DFT results

BaHf2O6Sr (space group P4/mmm, no. 123), +2% uniaxial strain along [110] by r2SCAN → calculated smallest direct gap 4.371 eV
Al4AsSb3 (space group Amm2, no. 38) by HSE06 → calculated smallest direct gap 1.024 eV